Computed values

h-BN-like Al0.67Sc0.33N with 2.08% B substitution on the cation sublattice, layers constrained to be planar, stress-free, one quasi-random Al31Sc16BN48 cell
functional: r2SCAN+rVV10
remark: not checked against measurements
unit-cell dimension a: 3.406 angstrom
lattice parameter c: 4.320 angstrom

gas-phase dissociation Cu(OiPr) → Cu + OiPr
functional: B2GP-PLYP-D3(BJ)//ωB97X-D3(BJ)
remark: not checked against measurements
BDE at 0 K: 2.69 eV